Calculated properties

CuZn5O6 (P3m1)
functional: BLYP
remark: doubtful: the smearing may have much effect on the result
total magnetic moment per atom: 0.00 μB per atom

CrPtPdNi (P2/m), (010) biaxial strain, ε = -1.6%
functional: PBEsol
lattice constant a: 4.448 Å
length of lattice vector b: 2.732 Å
lattice constant c: 4.571 Å
density: 13.08 g cm⁻³
nearest-neighbor distance averaged over all atoms: 2.597 Å
shortest Pt–neighbor distance in the first coordination shell: 2.597 Å